formula, case, theory, remark, result
am-HfO2 with a surface OH concentration of 6.7 per nm², "Cl atom (bonded to In; accepting an H bond from O; one of 2 alike) of intact adsorbed InCl3, θ = 0.84 nm⁻²", r²SCAN ΔSCF on r²SCAN+rVV10 geometries, "not checked against measurements; one small patch, and a learned potential made the glass", "E_B(Cl 2p3/2) − E_B(Cl 2p3/2, Cl bonded to In in InCl3 gas) -2.74 eV; Cl 2p3/2 BE shift, initial-state part (reference: Cl bonded to In in gas-phase InCl3) -1.69 eV; final-state effect on the Cl 2p3/2 core-electron binding energy shift from Cl bonded to In in gaseous InCl3 -1.05 eV"
bare GaN(10-10) surface, "Cl atom (bonded to Al, and to Ga of the surface; one of 2 alike) of intact adsorbed AlCl3, θ = 1.01 nm⁻²", PBEsol ΔSCF on r²SCAN+rVV10 geometries, "not checked against measurements; at best metastable, as a reacted form is lower", "E_B(Cl 2p3/2) − E_B(Cl 2p3/2, Cl bonded to Al in AlCl3 gas) -2.39 eV"